Calculated properties

In0.25Al0.75As/AlP interface, coherently strained to (001)-oriented AlAs0.9375P0.0625 | HSE06 + spin-orbit coupling | electron barrier from In0.25Al0.75As into AlP -0.501 eV | hole barrier from In0.25Al0.75As into AlP 0.589 eV | theoretical bandgap of In0.25Al0.75As 1.794 eV | theoretical bandgap of AlP 1.882 eV
Cr3Si on H-terminated diamond(111) | r2SCAN with HSE06 band edges (remark: this method failed its lab check) | electron injection barrier 4.84 eV | hole injection barrier 0.46 eV
InAlAs2 covered by a-SiO0.44N1.04 | r2SCAN with hybrid band edges (remark: a learned potential made the glass; this method failed its lab check) | electron barrier height 2.588 eV | hole barrier height 1.84 eV
RhGe/3C-SiC (110) interface | r2SCAN with HSE06 band edges (remark: this method failed its lab check) | electron injection barrier 0.80 eV | hole injection barrier 1.42 eV
GaP covered by a-Ta0.9Zr0.1O2.45 | dielectric-dependent PBE0 (remark: a learned potential made the glass; this method failed its lab check) | theoretical band-gap energy of the gate insulator 5.624 eV
Sb_Ge or Sb_Si substitutional defect at the PtSi(110)/Si0.5Ge0.5(111) interface, impurity sheet density 1.25×10¹⁴ cm⁻² | r²SCAN (remark: the Fermi level reaches a band edge; a lone dopant may differ; an idealized interface; this method failed its lab check) | dopant-induced shift of the electron Schottky barrier -0.07 eV
Ti2AlN/GaSb (110) interface | r2SCAN with HSE06 band edges (remark: this method failed a lab check: a barrier's change between two contacts on one III–V crystal; this method failed a lab check: a barrier's change between two nitrides or other such compounds on Si or Ge) | electron injection barrier 0.35 eV | hole injection barrier 0.18 eV
ZrSi/InGaAs2 (001) interface | r²SCAN | specific interface energy γ_i 0.46 J/m2
ZrZn2 on F-terminated diamond(001) | r²SCAN | specific interface energy γ_i -2.39 J/m2
Rh (111) on a rutile-type GeO2 (101) substrate | r2SCAN+rVV10 | interface distance d_int 1.76 Å
Ni2Si/Si (111) interface, with O segregation | r2SCAN with HSE06 band edges (remark: this method failed its lab check) | electron injection barrier 0.33 eV | hole injection barrier 0.79 eV
GaSb (110)/InGaAs2 (100) [zincblende (110)], lattice match 3 | r2SCAN+rVV10 with dielectric-dependent hybrid r2SCAN band edges (remark: this method missed its lab check) | hole barrier from GaSb into InGaAs2 0.59 eV | electron barrier from InGaAs2 into GaSb 0.58 eV
GaN covered by a-Mg2Ta2O7 | r2SCAN with hybrid band edges (remark: a learned potential made the glass) | hole barrier height 1.474 eV
NbRu (101)/SrTiO3 (110) | r2SCAN+rVV10 with HSE06 band edges (remark: this method failed a lab check: a barrier's change between two metals on one substrate) | electron injection barrier 0.13 eV | hole injection barrier 3.20 eV
YPt3 (111) on a SrCl2 (111) substrate | r2SCAN+rVV10 (remark: this method failed a lab check: work of separation) | interfacial work of separation 0.56 J/m2
P63/mmc NiSb(10-11) on P-4m2 InGaP2(001) [zincblende (100)] | r2SCAN+rVV10 | minimum interfacial distance 2.23 Å | interface dipole Δ 0.14 eV
O interstitial at the NiSi2/Si interface with NiSi2(001) ∥ Si(001), impurity sheet density 1.69×10¹⁴ cm⁻² | r²SCAN (remark: a lone dopant may differ; an idealized interface; this method failed its lab check) | n-type Schottky barrier Φ_Bn 0.25 eV | p-type Schottky barrier height 0.53 eV
La2SiO5 (100)/SrGd2O4 (001) | r2SCAN+rVV10 with HSE06 band edges (remark: 4f levels left out) | hole barrier from La2SiO5 into SrGd2O4 -0.96 eV | electron barrier from SrGd2O4 into La2SiO5 0.19 eV
La0.5Bi0.5InO3/PbHfO3 interface, coherently strained to (001)-oriented SrZr0.75Ge0.25O3 | a dielectric-dependent hybrid + spin-orbit coupling (remark: this method failed a lab check: barrier for electrons) | electron barrier from La0.5Bi0.5InO3 into PbHfO3 -0.476 eV
hexagonal C (0001) on a TiPtGe (110) substrate | r2SCAN+rVV10 | minimum interfacial distance 2.39 Å | interface dipole Δ -0.24 eV
Pbcn BiVO4(010) on P43212 ZnP2(001) | r2SCAN+rVV10 | interfacial work of separation 0.84 J/m2 | minimum interfacial distance 2.03 Å | interface dipole Δ 0.56 eV
P-4m2 AlGaAs2(100) [zincblende (110)] on Pbam PbZrO3(001) | r2SCAN+rVV10 with HSE06 band edges | hole barrier from AlGaAs2 into PbZrO3 2.69 eV | electron barrier from PbZrO3 into AlGaAs2 0.91 eV
P63/mmc V2AlC(0001) on P42/mnm SnO2(101) | r2SCAN+rVV10 (remark: this method failed a lab check: work of separation) | interfacial work of separation 4.66 J/m2
Pnma SrSnO3(001) on Fddd Sc2Te3(001) | r2SCAN+rVV10 | interfacial work of separation 1.41 J/m2 | minimum interfacial distance 1.99 Å | interface dipole Δ -0.90 eV
Sn-doped type-B NiSi2/Si(111) interface (Sn on Si site), impurity sheet density 1.95×10¹⁴ cm⁻² | r²SCAN (remark: an idealized interface; this method failed its lab check) | energy at the Si site in bulk NiSi2 relative to the main interface site 0.83 eV
SiGe (110)/Gd2O3 (110) | r2SCAN+rVV10 with HSE06 band edges (remark: 4f levels left out) | hole barrier from SiGe into Gd2O3 3.45 eV | electron barrier from Gd2O3 into SiGe -0.93 eV
amorphous Sc0.9B0.1O1.5 on 4H-SiC | dielectric-dependent PBE0 (remark: a learned potential made the glass) | theoretical band-gap energy of the gate insulator 6.050 eV
Al in place of Si at the interface of TiSi(101) on Si(001), 1.69×10¹⁴ per cm² | HSE06 (remark: an idealized interface; the same calculation in r2SCAN failed its lab check) | n-type Schottky barrier Φ_Bn 0.70 eV | p-type Schottky barrier height 0.46 eV
Sb2Te (0001) on a Ca2ZnN2 (001) substrate | r2SCAN+rVV10 | minimum interfacial distance 3.20 Å | interface dipole Δ 1.99 eV
CaSO4 (001) on an AlP (110) substrate | r2SCAN+rVV10 | interfacial work of separation 0.21 J/m2 | minimum interfacial distance 1.96 Å | interface dipole Δ -0.85 eV
ScGa/ZnO (000-1) interface | r2SCAN with HSE06 band edges (remark: this method failed its lab check) | electron injection barrier 0.45 eV | hole injection barrier 2.05 eV
LaOBr (001) on an Ag (100) substrate | r2SCAN+rVV10 (remark: this method missed its lab check) | bulk static ε_zz of the film material (z along the film normal) 11.1 | bulk high-frequency dielectric constant of the film material along the film normal 4.27